Computed values

[HSE06 hybrid DFT] an O vacancy with added N near the interface of amorphous HfO2 on amorphous InGa3Zn2O8, 1.0 Å into the amorphous HfO2 from interface 1 (remark: one site in one model; includes a wider rearrangement of the stack; a lower structure may be missing; the defect moves or rebonds away from this site; not checked against measurements): passivation reaction energy (negative if exothermic) exchanging atoms with N2 molecules (Fermi level at mid-gap of amorphous InGa3Zn2O8) = -0.17 eV, passivation reaction energy (negative if exothermic) from NH3, releasing 3/2 H2 (Fermi level at mid-gap of amorphous InGa3Zn2O8) = 0.94 eV
[HSE06-D3(BJ) on r2SCAN+rVV10 geometries] PtSSe(S-Pt-Se)/HfS2, halfway between AbC AbC and AbC BcA, PtSSe on top and its atoms listed from the bottom, sites lettered from the bottom, anions in capitals, strained to a common lattice (remark: not checked against measurements; sensitive to the layer spacing, which this method didn't relax): energy relative to AbC AbC stacking = 46.63 meV per unit cell
[RPBE//rev-vdW-DF2] CH2CHCHCH2* → CH2CHCCH2* + H* on Rh(211) precovered with 5.6 O/nm², 1.07 nm² cell (remark: the layer rearranges into a higher form than its reference, and a lower one may exist; the search may have missed a lower arrangement of the layer; any barrier to entering the layer is left out): energy of the transition state relative to the gas-phase reactant = 0.43 eV
[rev-vdW-DF2] HBr adsorbed on Pt(111)-(2×2)-O with 0.25 ML O in fcc hollows, coverage 0.94 per nm², reacted: split into Br (on Pt) and H (on O), 1 Br-H bond opened (remark: not checked against measurements; other products may be lower): reactive adsorption energy from the gas (negative if exothermic) = -1.16 eV